NaTlIn2Cl4 (P2/m)
functional: DFT (PBEsol)
ρ: 4.281 g/cm^3
mean distance to the closest neighbouring atom: 2.995 Å
lattice parameter along the a axis: 7.527 Å
length of lattice vector b: 4.294 Å
lattice parameter c: 7.590 Å
cell angle beta (conventional cell): 108.8 degrees

SrAu4In2 (I4/mmm)
functional: r2SCAN meta-GGA
ρ: 12.17 g/cm^3
mean distance to the closest neighbouring atom: 2.875 Å
lattice parameter along the a axis: 7.209 Å
lattice parameter c: 5.801 Å
average nearest-neighbor distance at the 4-coordinate Sr site: 3.116 Å